Simulation summary

IrPtSi2Zr2 [#31]
functional: PET-OMAD-S (machine-learned potential)
Voigt–Reuss–Hill shear modulus: 96.20 GPa
VRH Young's modulus: 246.1 GPa
isotropic Poisson ratio (VRH): 0.279
longitudinal wave velocity of the polycrystalline aggregate: 5.368 km/s
transverse elastic wave velocity in the polycrystal: 2.971 km/s
Debye temperature ΘD from the average sound velocity: 391.9 K

Ag2Bi2K3Rb [#6]
functional: PET-OMat-S+D3(BJ) (machine-learned potential)
Voigt–Reuss–Hill shear modulus: 9.40 GPa
VRH Young's modulus: 23.71 GPa
isotropic Poisson ratio (VRH): 0.262
longitudinal wave velocity of the polycrystalline aggregate: 2.441 km/s
transverse elastic wave velocity in the polycrystal: 1.387 km/s
Debye temperature ΘD from the average sound velocity: 139.6 K

CdPbSnS3 [Pmn21]
functional: PET-MAD-S 1.6 (machine-learned potential)
Voigt–Reuss–Hill shear modulus: 22.27 GPa
VRH Young's modulus: 56.60 GPa
highest zone-center phonon frequency of the computed cell: 257.5 cm⁻¹
ΔE_mix vs. Pmmn Pb2SnS3 and Pmmn Cd2SnS3: -4.482 meV/atom
isotropic Poisson ratio (VRH): 0.271
longitudinal wave velocity of the polycrystalline aggregate: 3.408 km/s

C2InO6Rb [#148]
functional: GGA-PBEsol
Voigt–Reuss–Hill shear modulus: 21.83 GPa
VRH Young's modulus: 57.28 GPa
elastic constant C11: 109.2 GPa
elastic constant C12: 36.51 GPa
elastic constant C13: 34.90 GPa

ordered Zr0.5Ti0.5Zn2 [#216]
functional: PET-OMat-S (machine-learned potential)
Voigt–Reuss–Hill shear modulus: 59.74 GPa
VRH Young's modulus: 149.8 GPa
elastic constant C11: 179.1 GPa
elastic constant C12: 62.64 GPa
elastic constant C44: 60.77 GPa
isotropic Poisson ratio (VRH): 0.254

LiPPb [#129]
functional: GGA-PBEsol
Voigt–Reuss–Hill shear modulus: 26.35 GPa
VRH Young's modulus: 67.63 GPa
elastic constant C11: 95.56 GPa
elastic constant C12: 34.27 GPa
elastic constant C13: 28.71 GPa

Al2As3In2Sb [#38]
functional: GGA-PBEsol
Voigt–Reuss–Hill shear modulus: 29.20 GPa
VRH Young's modulus: 75.05 GPa
isotropic Poisson ratio (VRH): 0.285
hardness (Vickers, empirical estimate): 4.409 GPa
longitudinal wave velocity of the polycrystalline aggregate: 4.468 km/s
transverse elastic wave velocity in the polycrystal: 2.449 km/s

As2Li2MgZn [#115]
functional: PET-OMat-S (machine-learned potential)
Voigt–Reuss–Hill shear modulus: 40.31 GPa
VRH Young's modulus: 95.91 GPa
elastic constant C11: 107.0 GPa
elastic constant C12: 22.77 GPa
elastic constant C13: 25.93 GPa
elastic constant C33: 100.6 GPa

AgZn2Zr [#123]
functional: PET-MAD-S 1.6 (machine-learned potential)
Voigt–Reuss–Hill shear modulus: 33.55 GPa
VRH Young's modulus: 90.67 GPa
elastic constant C11: 120.9 GPa
elastic constant C12: 103.0 GPa
elastic constant C13: 83.40 GPa
elastic constant C33: 132.6 GPa

GeO7Sc2Ti [#8]
functional: r²SCAN
Voigt–Reuss–Hill shear modulus: 55.73 GPa
VRH Young's modulus: 148.7 GPa
highest zone-center phonon frequency of the computed cell: 955.4 cm⁻¹
isotropic Poisson ratio (VRH): 0.334
longitudinal wave velocity of the polycrystalline aggregate: 7.684 km/s
transverse elastic wave velocity in the polycrystal: 3.838 km/s

AlInPSb [#8]
functional: PET-OMAD-S (machine-learned potential)
Voigt–Reuss–Hill shear modulus: 26.87 GPa
VRH Young's modulus: 69.68 GPa
isotropic Poisson ratio (VRH): 0.297
hardness (Vickers, empirical estimate): 4.057 GPa
longitudinal wave velocity of the polycrystalline aggregate: 4.521 km/s
transverse elastic wave velocity in the polycrystal: 2.431 km/s

Al2Co5La [#139]
functional: PET-OMat-S (machine-learned potential)
Voigt–Reuss–Hill shear modulus: 43.62 GPa
VRH Young's modulus: 115.9 GPa
elastic constant C11: 184.1 GPa
elastic constant C12: 63.42 GPa
elastic constant C13: 94.57 GPa
elastic constant C33: 142.7 GPa

As3Ga5PSb [#160]
functional: GFN1-xTB (tight binding)
Voigt–Reuss–Hill shear modulus: 23.28 GPa
VRH Young's modulus: 61.59 GPa
elastic constant C11: 90.17 GPa
elastic constant C12: 49.29 GPa
elastic constant C13: 32.79 GPa
elastic constant C33: 111.1 GPa

At4La2Se3TeY2 [#8]
functional: PET-MAD-S 1.6+D3(BJ) (machine-learned potential)
Voigt–Reuss–Hill shear modulus: 5.30 GPa
VRH Young's modulus: 14.64 GPa
highest zone-center phonon frequency of the computed cell: 193.3 cm⁻¹
isotropic Poisson ratio (VRH): 0.380

GeRu3Si2 [#123]
functional: PET-MAD-S 1.6 (machine-learned potential)
Voigt–Reuss–Hill shear modulus: 121.6 GPa
VRH Young's modulus: 307.8 GPa
elastic constant C11: 435.0 GPa
elastic constant C12: 112.4 GPa
elastic constant C13: 112.5 GPa
elastic constant C33: 420.2 GPa

BiNb6Sn [#200]
functional: MACE-MPA-0 (machine-learned potential)
Voigt–Reuss–Hill shear modulus: 84.16 GPa
VRH Young's modulus: 213.9 GPa
elastic constant C11: 279.5 GPa
elastic constant C12: 93.37 GPa
elastic constant C44: 78.68 GPa
isotropic Poisson ratio (VRH): 0.271